Calculations on a (11-20) slab of Al3CuNi3 in R3m (film 6.7 angstroms in thickness) with EAM (force field) yield a γ_surf of 1.4 J/m^2. With DFT-PBEsol, we obtain for MoRh2Co in I4/mmm a near-Fermi-level density of states (DOS, window half-width ≈ 0.2 eV) of 0.909 states/eV per atom, a mean magnitude of the group velocity on the Fermi surface of 3.449 10⁵ m/s, a spin polarisation of the electronic states near the Fermi level of -15.69 %, a G_Hill of 144.8 GPa, a Hill-averaged Young's modulus of 370.2 GPa and an elastic constant C11 of 398.6 GPa. Calculations on AlPd5Nb in P4/mmm with DFT-r2SCAN yield a unit cell dimension a of 3.979 angstrom and a lattice parameter c of 6.884 angstrom. With DFT (LDA), we obtain for a (010) slab of TaAgRb2S4 in Fddd (film 13.5 angstroms in thickness) (remark: doubtful: it includes the strain energy of another functional's geometry) a γ_surf of 0.3 J/m^2. Calculations on a neutral Sn-on-Fe antisite (next to 12 Fe and 2 Sn) in SnFe5 in P-3m1 (36-atom supercell) with HSEsol yield a near-Fermi-level density of states (DOS, window half-width ≈ 0.4 eV) of 0.310 states/eV per atom, a spin polarisation of the electronic states near the Fermi level of -18.01 %, a net spin magnetisation per cell of 79.84 μB and a largest atomic spin magnetic moment of 3.022 μB. Calculations on V3HfC4 in R-3m with DFT-r2SCAN yield a near-Fermi-level density of states (DOS, window half-width ≈ 0.4 eV) of 0.452 states/eV per atom. Calculations on a neutral P-site vacancy (site 1 of 2) in In4P3As in P-4m2 (32-atom simulation cell, with respect to the elemental phases) with DFT-PBEsol (remark: doubtful) yield a defect formation enthalpy ΔH_f of 2.5 eV. Calculations on Cr2Ba3S6 in R-3c with AM05 (remark: not the ground state) yield a theoretical largest spacing between adjacent energy levels near the Fermi level of 0.573 eV and a theoretical HOMO-LUMO gap of 0.573 eV. Calculations on a nanosheet of Sb2S2Te in R-3m (2-layer slab) with HSE06+D3 yield an average nearest-neighbour interatomic distance of 2.755 angstrom, a vertical height h between the lowest and highest atoms of 16.63 angstrom and a mean interlayer spacing ⟨d⟩ of 9.773 angstrom. Calculations on Y4N2Br3Cl3 in Cm with SevenNet-l3i5+D3(BJ) (machine-learned potential) yield a bulk modulus B_0 of 27 GPa. With PBEsol+DMFT, we obtain for the (10-10) surface of Co5Al in P-62m (7.4 Å film) a maximum PM-phase persistent d-shell moment of 1.124 μB, an instantaneous d-shell moment (maximum over sites) of 1.677 μB and a quasiparticle mass enhancement 1/Z of 2.740. Calculations on substitutional Sb on the Si site (8-fold site) in Ni4CaSi6 in I-42m (1 out of 18) with DFT-PBEsol yield a ΔE_sub of 1.0 eV. With DFT-PBEsol, we obtain for a neutral Al-site vacancy (site 2 of 10) in Al5Ag in P3m1 (48-atom supercell, Al-rich conditions) a defect formation enthalpy ΔH_f of 0.5 eV. With DFT-HSE06, we obtain for a neutral Ga-on-In antisite (site 2 of 6) in In6GaP6Sb in Cm (42-atom cell) (remark: doubtful: the run may have ended in a false, metastable or unconverged electronic or spin state) a theoretical HOMO-LUMO gap of 0.151 eV. Calculations on substitutional Ag on the Mg site (site 2 of 2) in ZnNiMg4 in Fmmm (1 out of 16) with optB88-vdW yield a near-Fermi-level density of states (DOS, window half-width ≈ 0.4 eV) of 0.414 states/eV per atom. Calculations on substitutional Si on the P site (8-fold site) in monoclinic tungsten diphosphide (1 out of 24) with SOGGA yield a near-Fermi-level density of states (DOS, window half-width ≈ 0.4 eV) of 0.329 states/eV per atom. Calculations on Hg3CdZnS2Te3 in Pm with DFT-r2SCAN yield an average volume per atom of 30 Å³ per atom. Calculations on a (001) slab of B19′ TiNi (film 9.3 angstroms in thickness) with DFT (LDA) yield a work function φ of 4.1 eV. With DFT-PBEsol, we obtain for the (11-20) surface of Zn2In2O5 in R3m (6.9 Å film) a conduction band minimum below the vacuum level of 4.9 eV. With BLYP, we obtain for Zn4Ru in I4/m a near-Fermi-level density of states (DOS, window half-width ≈ 0.2 eV) of 0.417 states/eV per atom. Calculations on substitutional P on the As site in Pt6Ba2GeAs in R-3m (1 out of 4) with DFT-r2SCAN yield a ΔE_sub of -0.8 eV. Calculations on a neutral Si-site vacancy (5-fold site) in ZnCu4Sr2Si3 in P-4m2 (30-atom supercell) with DFT-r2SCAN yield a near-Fermi-level density of states (DOS, window half-width ≈ 0.4 eV) of 0.385 states/eV per atom. With DFT-PBEsol, we obtain for a neutral Zn vacancy (site 2 of 2) in a sheet of Zn2In2S5 (36-atom cell) (remark: doubtful) a work function φ of 6.8 eV. Calculations on substitutional N on the C site in CoYC in P4_2/mmc (1 out of 8) with HSEsol yield a near-Fermi-level density of states (DOS, window half-width ≈ 0.4 eV) of 0.179 states/eV per atom, a spin polarisation of the electronic states near the Fermi level of -3.34 % and a largest atomic spin magnetic moment of 1.940 μB. With DFT-r2SCAN, we obtain for a neutral H interstitial in Ba2Pt6SnGe in C2/m (30-atom cell) a largest displacement magnitude among host-lattice atoms of 0.171 angstrom. Calculations on the neutral Cd self-interstitial in ZnCd5S3Te3 in Cm (36-atom simulation cell, with respect to the elemental phases) with DFT (LDA) (remark: doubtful: it includes the strain energy of another functional's geometry) yield a defect formation enthalpy ΔH_f of 1.5 eV. Calculations on a (101) slab of Ga4Nb2Ti in I4/mmm (film 12.6 angstroms in thickness) with DFT-HSE06 yield a near-Fermi-level density of states (DOS, window half-width ≈ 0.2 eV) of 0.374 states/eV per atom. Calculations on BaAuAl6 in P4/mmm with MS1 yield a near-Fermi-level density of states (DOS, window half-width ≈ 0.4 eV) of 0.249 states/eV per atom. With DFT-r2SCAN, we obtain for Cl substituting for S in Mg4STe3 in Pmn21 (1 in 4) a ΔE_sub of 2.1 eV. Calculations on the (100) surface of BaCrO4 in Pnma (13.5 Å film) with DFT-PBEsol yield a VBM depth below vacuum of 5.6 eV. Calculations on substitutional Cu on the Cr site in C15 Cr2Nb (1 out of 16) with LAK (remark: doubtful: the average over energy may be far from the value at the Fermi level itself, and can even change the other way) yield a near-Fermi-level density of states (DOS, window half-width ≈ 0.4 eV) of 0.901 states/eV per atom. With DFT-r2SCAN, we obtain for Cl substituting for O in Cs2KIrO6 in Fm-3m (1 in 24) a mean dopant–nearest-neighbour distance of 2.540 angstrom and a relative variation of the volume per atom of 4.778 %.